formula, symmetry, system, functional, remark, result
gaseous CF2CCHCCF, -, at 10 Pa with 100 Pa N2 as the bath gas, unimolecular rate theory on PBE0-D3(BJ), the same calculation in ωB97M-V missed its lab check on main-group rates; faster routes may be missing, "log10 of an upper bound on the total one-step unimolecular decomposition rate in s⁻¹ at 100 °C -28.3; log10 of an upper bound on the total one-step unimolecular decomposition rate in s⁻¹ at 200 °C -18.7; log10 of an upper bound on the total one-step unimolecular decomposition rate in s⁻¹ at 300 °C -12.4; log10 of an upper bound on the total one-step unimolecular decomposition rate in s⁻¹ at 400 °C -8.0; conservative (lower-bound) decomposition temperature, total one-step unimolecular rate of 0.01 s⁻¹ 610 °C"
diamond-cubic Ge, Fd-3m, "O on Ge's site, charge -2, O relaxed off the site, like an interstitial beside a vacancy, no free-carrier scattering, 1e20 defects/cm³", r²SCAN + T-matrix and Boltzmann transport, "this method missed its lab check on dopants that give free carriers; rough, as its electronic state depends on the k-points; rough, as an atom is too loosely held to be harmonic; sensitive to a small gap between the defect's levels", lattice thermal conductivity at 300 K with defect scattering from the mass difference only 52.5 W/(m·K); phonon thermal conductivity at 300 K with defect-induced force-constant changes but no mass difference 22.6 W/(m·K)
β-Si3N4, P63/m, "Hg on Si's site, net spin 1 μB at charge -1 and 0 μB at charge -2", HISS, this method missed its lab check, (-/2-) double acceptor level above the valence band 1.91 eV; (-/2-) double acceptor level below the conduction band 4.72 eV
gaseous Pd(OH), -, name: hydroxopalladium, ωB97M-V//ωB97X-D3(BJ), -, contribution of oxygen 2p atomic orbitals to the molecular orbital that loses an electron on vertical ionization 69 %; contribution of palladium 4d atomic orbitals to the molecular orbital that loses an electron on vertical ionization 29 %; root-mean-square radius of the orbital emptied on vertical ionisation 1.4 Å
gaseous TaO(OMe)3, -, name: trimethoxooxotantalum, ωB97M-V//ωB97X-D3(BJ), -, contribution of oxygen 2p atomic orbitals to the molecular orbital that loses an electron on vertical ionization 78 %; contribution of hydrogen 1s atomic orbitals to the molecular orbital that loses an electron on vertical ionization 14 %; contribution of carbon 2p atomic orbitals to the molecular orbital that loses an electron on vertical ionization 7 %; root-mean-square radius of the orbital emptied on vertical ionisation 2.5 Å
amorphous form of InGaZnO4, -, "Ga atom (bonded to 4 O; 3.69 Å from the defect) at interstitial H (charge -1; as a hydroxyl; nearest metals Ga at 2.5 Å, Ga at 2.7 Å, In at 2.8 Å, Ga at 3.2 Å and Zn at 3.2 Å)", DFT (r2SCAN), "not checked against measurements; a learned potential made the glass; it may ionize in a larger cell; metals trap two of the electrons, and in HSE06 such forms are almost never as stable as charge +1; includes a lasting rearrangement of the glass; without the cell's charged background, about 0.2 eV higher per unit of positive charge; with the core hole its sign may differ", Ga 1s XPS binding energy shift (initial-state approximation) referenced to the mean of all Ga sites in the defect-free film 0.22 eV; initial-state ΔBE(Ga 1s) vs. the same atom without the defect 0.03 eV
amorphous In-Ga-Zn oxide (In:Ga:Zn = 5:1:6), -, "O atom (neighbours Zn at 1.95 Å (which has 4 O), Zn at 1.96 Å (4 O), Zn at 1.98 Å (4 O), In at 2.30 Å (5 O)), defect-free, quenched sample 4, 1 eV broadening, energy scale calibrated to ZnO's measured peak", r²SCAN with half a core hole, not checked against measurements; a learned potential made the glass, "cross section at the 1st of 2 maxima in the O K-edge NEXAFS spectrum 1.24 Mb; O K-edge XANES peak height (absolute cross section, 2nd of 2 peaks) 0.43 Mb"
Si-N cleavage reaction in the SiN_x wet etch by aqueous H3PO4 (model cluster Si(NH2)2F-NHSiH3), -, "1 further explicit water, etchant at 1 mol/L, associative path", PBE0-D3(BJ)/SMD//B3LYP-D4, this method missed its lab check, "ΔGRC relative to isolated reactants (T = 25 °C) -5.9 kJ mol⁻¹; G(TS1) − G(separated reactants) for Si–O formation at 25 °C 3.2 kJ mol⁻¹; free-energy difference at 25 °C (first intermediate, an adduct, minus separated reactants) -44.4 kJ mol⁻¹; ΔG(separated reactants → TS2) at 25 °C with 2 H transfers in TS2 -33.9 kJ mol⁻¹; ΔG(IM2) relative to isolated reactants (adduct, T = 25 °C) -74.7 kJ mol⁻¹; G_rel of the 3rd TS (Si-O bond-forming step, T = 25 °C, zero at separated reactants) -42.7 kJ mol⁻¹"
gaseous Rh(OAc)2, -, name: bis(acetato)rhodium, ωB97M-V//ωB97X-D3(BJ), -, contribution of rhodium 4d atomic orbitals to the molecular orbital that loses an electron on vertical ionization 85 %; contribution of oxygen 2p atomic orbitals to the molecular orbital that loses an electron on vertical ionization 15 %; root-mean-square radius of the orbital emptied on vertical ionisation 1.2 Å
reaction NH* + O* → OH* + N* on Si-terminated C54-TiSi2(111), -, -, harmonic transition-state theory on rev-vdW-DF2, this method missed its lab check on barriers, "200 °C forward rate constant per site at unit coverages, log10(k/s⁻¹) 8.6; 300 °C forward rate constant per site at unit coverages, log10(k/s⁻¹) 9.3; 400 °C forward rate constant per site at unit coverages, log10(k/s⁻¹) 9.9; log10 of the reverse rate constant in s⁻¹ at 300 °C, per site at unit coverages 12.0"
zinc blende Al0.75Sc0.25N doped with 16.7% Ga on the cation sites, -, "stress-free, Al28Sc12Ga8N48 SQS supercell, one configuration", r²SCAN+rVV10, -, cell parameter a 4.510 Å
V3PN, Cmcm, "(011) top surface, current in that plane and perpendicular to [100], single crystal with fully diffuse surfaces", r²SCAN + a Boltzmann size-effect model, not checked against measurements; its bulk resistivity comes from a calculation that missed its lab check; the mean free path is too short for Boltzmann transport to be reliable, resistivity at 295 K for a film thickness of 5 nm 93.7 micro-ohm cm; resistivity at 295 K for a film thickness of 10 nm 85.6 micro-ohm cm; resistivity at 295 K for a film thickness of 20 nm 81.9 micro-ohm cm
cyclo[C(CH3)CH2CH2CH2CH]* → cyclo[C(CH3)CH2CH2CHCH]* + H* on the Sc/Si-terminated ScSi(010) surface (axes c < a < b), -, -, optB88-vdW//rev-vdW-DF2, not checked against measurements; the program warned about an electronic state, ΔE_rxn (species adsorbed separately) -0.26 eV
F at an interstitial site in amorphous In-Zn oxide (In:Zn = 1:3 at. ratio), -, "fluoride site at q = -1, bond lengths F–Zn 2.04 and 2.36 Å, F–In 2.31 Å, EF at the CBM, referenced to ½F2", hybrid DFT (HSE06), a learned potential made the glass; not checked against measurements; one site in one model, energy of formation for charge state -1 -2.88 eV
monoclinic ZrO2(-111) ALD starting surface with 4.5 bridging hydroxyls (OH) per nm², -, "reaction O-Zr(C5H5)(NMe2)2* + O3 → O-Zr(NMe2)2(C5H5O3)* (oxidant's insertion; following O-H* + ZrCp(NMe2)3 → O-Zr(C5H5)(NMe2)2* + HNMe2; the grafted Zr is bonded to two O of the surface), lateral cell area of 1.33 nm²", r²SCAN+rVV10, not checked against measurements; a higher saddle may lie on the way; one determinant describes ozone poorly, "energy of the transition state above the separated reactants -0.03 eV; reverse barrier height Eb,rev 1.13 eV"
"methylated amorphous SiO2 (a model of SiOCH), with 2.8 Si-CH3 and 1.4 OH per nm²", -, "reaction O-H* + Ru(EtCp)2 → O-Ru(EtCp)* + EtCpH (Ru(EtCp)2 = bis(ethylcyclopentadienyl)ruthenium) at a full inhibitor layer of bis(dimethylamino)dimethylsilane (bound by SiMe2(NMe2)2 + H* → SiC4H12N* + C2H7N; 0.7 per nm²), 1.45 nm² cell, gas at 10 Pa", transition-state theory on HSE06-D3(BJ)//r²SCAN+rVV10, not checked against measurements; one patch of a glass that a learned potential made; the slab may have a lower form; with estimated vibrations, Arrhenius activation energy for desorption of the gaseous product at 250 °C 1.18 eV; log10 k_des (k_des in s⁻¹) for the gaseous product at 250 °C 7.8